1. (22-1) Hf5O2 surface [C2/c, monoclinic]: r²SCAN+rVV10 γ_surf 2.21 J m-2
2. (001) Ba4BiS2 surface [Cmcm, orthorhombic]: LDA γ_surf 0.55 J m-2